According to DFT (r2SCAN), Cu2HgSiTeS3 (Cm, No. 8) (300 K) has a lattice component of thermal conductivity (κl) of 0.87 W m-1 K-1, a lattice thermal conductivity κl in the absence of isotopic disorder of 0.88 W m-1 K-1, a lattice thermal conductivity κL for 100 nm grains of 0.67 W m-1 K-1, a thermal diffusivity due to phonons of 0.49 mm²/s, a volumetric heat capacity at constant volume of 1.77 MJ/(m³ K) and a heat-capacity-weighted mean anharmonic linewidth relative to frequency (%) of 4.9.
At the hybrid DFT (HSE06) level, LuOI (P4/nmm, No. 129) shows a high-frequency dielectric constant ε∞ of 4.47, an index of refraction of 2.11, a n_max − n_min of 0.183, a below-gap reflectance of 0.128 and an αel of 8.66 Å³ per formula unit.
According to r2SCAN+rVV10, PdSe2 (P21/c, No. 14) (300 K) has an ω at 50% κph accumulation (100 nm grains) of 62 cm⁻¹ and an ω at 90% κph accumulation (100 nm grains) of 180 cm⁻¹.
At the DFT (r2SCAN) level, Pd5ZnP (P4/mmm, No. 123) shows a plasma frequency ωp of 4.7 eV, a root-mean-square Fermi velocity of 0.66 ×10⁶ m/s, an electronic density of states N(EF) for both spin directions of 0.28 per eV per atom, a λep of 0.22, an electron–phonon transport coupling constant λtr of 0.23 and a phonon energy at 50% of the integrated transport EPC strength λtr of 13 meV.
According to DFT (r2SCAN), CsLi(NH2)2 (P6222, No. 180) has a relative change in cell parameter a (%) for a relative volume change of 1% of 0.41 and a relative change in cell parameter c (%) for a relative volume change of 1% of 0.18.
At the r2SCAN + SOC level, holes in Sr2ScTaS6 (P21/c) (remark: The undoped crystal's own electrons and holes change the coefficient by 10 μV/K or more up to 10¹⁸ per cm³ at 900 K, and the second set's often at heavier doping and lower temperature too. Those values hang on the gap, and on giving electrons and holes the same relaxation time. r2SCAN usually makes a gap too narrow. HSE06 gives these bands a gap of 1.62 eV) shows an absolute Seebeck coefficient S(T = 300 K) at doping level N = 1e+18 cm⁻³ of 462 μV/K, an absolute Seebeck coefficient S(T = 300 K) at doping level N = 1e+19 cm⁻³ of 271 μV/K, an absolute Seebeck coefficient S(T = 300 K) at doping level N = 1e+20 cm⁻³ of 116 μV/K and an absolute Seebeck coefficient S(T = 300 K) at doping level N = 1e+21 cm⁻³ of 56 μV/K.
At the r2SCAN + SOC level, free carriers (electrons) in SrBiSbO6 (P-31c, No. 163) shows a peak thermoelectric power factor per relaxation time at 300 K of 2.8 ×10¹⁰ W/(m K² s), a peak thermoelectric power factor per relaxation time at 600 K of 8.0 ×10¹⁰ W/(m K² s) and a peak thermoelectric power factor per relaxation time at 900 K of 14 ×10¹⁰ W/(m K² s).
According to DFT (r2SCAN), the Ti 2p core level of Ti3SiC2 (P63/mmc) (reference: titanium, in space group 194) has a binding energy relative to the Fermi level of 454.09 eV, a ΔBE of 0.29 eV, a ΔBE (initial-state contribution) of -0.04 eV and a final-state part of the XPS binding energy shift of 0.33 eV.
According to r2SCAN+rVV10, InGaSeS (P-3m1) has a centroid of the In-projected phonon DOS of 122 cm⁻¹, a centroid of the Ga-projected phonon DOS of 167 cm⁻¹, a centroid of the Se-projected phonon DOS of 148 cm⁻¹ and a centroid of the S-projected phonon DOS of 252 cm⁻¹.
At the r2SCAN + SOC level, positive charge carriers (holes) in YAlTiO5 (Pbam, No. 55) (remark: The holes are so heavy that they may hop rather than move in bands, which the calculation assumes) shows an absolute Seebeck coefficient S(T = 600 K) at doping level N = 1e+18 cm⁻³ of 823 μV/K, an absolute Seebeck coefficient S(T = 600 K) at doping level N = 1e+19 cm⁻³ of 624 μV/K, an absolute Seebeck coefficient S(T = 600 K) at doping level N = 1e+20 cm⁻³ of 426 μV/K and an absolute Seebeck coefficient S(T = 600 K) at doping level N = 1e+21 cm⁻³ of 229 μV/K.
At the r2SCAN + SOC level, electrons in LiCa3SbO6 (R-3c) shows a peak thermoelectric power factor per relaxation time at 300 K of 2.8 ×10¹⁰ W/(m K² s), a peak thermoelectric power factor per relaxation time at 600 K of 7.6 ×10¹⁰ W/(m K² s) and a peak thermoelectric power factor per relaxation time at 900 K of 13 ×10¹⁰ W/(m K² s).
At the DFT (r2SCAN) level, CaHfN2 (R-3m, No. 166) shows an atomic volume of 13.0 Å³/atom.